Simulation summary

NiAu2Ag3Pd6In3 (space group Cm) | MS1 | magnetic moment per atom 0.05 μB/atom
tetragonal GdNi4As2(100) surface (space group P4_2/mnm), film 7.2 angstroms in thickness | DFT-r2SCAN | magnetic moment per atom 1.20 μB/atom
Ca3FeN3 (space group Cmcm), (001) surface, 9.9 Å film | DFT-r2SCAN | magnetic moment per atom 0.43 μB/atom
Mn3Sn, thin film exposing the (10-10) face, approx. thickness 9 Å, Ge instead of the outermost Sn | HSEsol | magnetic moment per atom 2.76 μB/atom
Ru2Ir2Co (space group R3m) | DFT-r2SCAN | magnetic moment per atom 0.46 μB/atom
orthorhombic TiMn2Ga3 (space group Cmmm) | DFT-PBEsol | magnetic moment per atom 0.83 μB/atom
tetragonal Fe2Co(110) surface (space group I4/mmm), film 9.9 angstroms in thickness | DFT-PBEsol | magnetic moment per atom 2.34 μB/atom
trigonal Cr2InCl6(10-11) surface (space group P-31m), film 12.7 angstroms in thickness | DFT-r2SCAN | magnetic moment per atom 0.78 μB/atom
trigonal TiVN(11-20) surface (space group P3m1), film 8.7 angstroms in thickness | EV93 | magnetic moment per atom 0.12 μB/atom
Co2Pt, thin film exposing the (110) face, ~7 Å thick ({100} of the parent cubic lattice), outermost Co replaced by Ni | PBEsol+SOC | magnetic moment per atom 0.91 μB/atom
cubic U3ReO12 (space group Im-3m) | GAM | magnetic moment per atom 0.06 μB/atom
hexagonal ScFe6Ge6 (space group P6/mmm) | LDA+SOC (remark: not the ground state) | magnetic moment per atom 0.58 μB/atom